[r²SCAN+rVV10] hydroxylated (0001) surface of α-quartz SiO2 with 9.7 geminal silanol groups nm⁻², etch step (*O)2SiF2 + HF(g) + NH3(g) → (*O)SiF3 + *OH + NH3(g) (HF breaking the Si-O back bond, with NH3 as the proton's relay), A = 1.44 nm² per surface cell (remark: the saddle covers only a later part of the step): r(Si-F) at the TS, bond formed = 1.63 Å, r(N-H) at the TS, bond formed = 1.02 Å, r(O-H) at the TS, bond formed = 1.14 Å, F-H separation at the saddle point (bond broken in the reaction) = 2.61 Å, N-H separation at the saddle point (bond broken in the reaction) = 1.42 Å, Si-O separation at the saddle point (bond broken in the reaction) = 1.98 Å